Within DFT (PBEsol), Zn6 on θ-TaN(0001) terminated by a full NH layer in place of the next N (lowest flat-lying form) (remark: an idealized termination) is found to have a shortest Zn-Zn distance in the cluster of 2.60 angstrom, a closest contact with a surface H atom of 2.42 angstrom, a total Bader charge of the cluster of 0.06 e, a net spin magnetization of the cluster by Hirshfeld partitioning of 0.0 Bohr magnetons and a cluster adhesion energy referenced to the unrelaxed gas-phase cluster in its supported shape (positive means bound) of 0.84 eV.
a 4-atom Zn cluster on bare GaN(10-10) (lowest heaped or upright form) was studied in r2SCAN+rVV10, where its shortest Zn-Zn distance in the cluster equals 2.48 angstrom, its closest contact with a surface N atom equals 2.01 angstrom, its total Bader charge of the cluster equals 0.86 e, its net spin magnetization of the cluster by Hirshfeld partitioning equals 0.0 Bohr magnetons and its cluster adhesion energy referenced to the unrelaxed gas-phase cluster in its supported shape (positive means bound) equals 4.05 eV.
a cluster of 3 zinc atoms on an octahedrally coordinated (1T) PtSe<sub>2</sub> monolayer (lowest flat-lying form) was studied in r2SCAN+rVV10, where its shortest Zn-Zn distance in the cluster equals 2.41 angstrom, its closest contact with a surface Se atom equals 2.54 angstrom, its total Bader charge of the cluster equals 0.89 e, its net spin magnetization of the cluster by Hirshfeld partitioning equals 0.0 Bohr magnetons and its cluster adhesion energy referenced to the unrelaxed gas-phase cluster in its supported shape (positive means bound) equals 1.80 eV.
Within r2SCAN+rVV10, cluster of 5 Zn atoms on Ta(110) (lowest heaped or upright form) is found to have a shortest Zn-Zn distance in the cluster of 2.43 angstrom, a closest contact with a surface Ta atom of 2.68 angstrom, a total Bader charge of the cluster of -1.02 e, a net spin magnetization of the cluster by Hirshfeld partitioning of 0.0 Bohr magnetons and a cluster adhesion energy referenced to the unrelaxed gas-phase cluster in its supported shape (positive means bound) of 8.66 eV.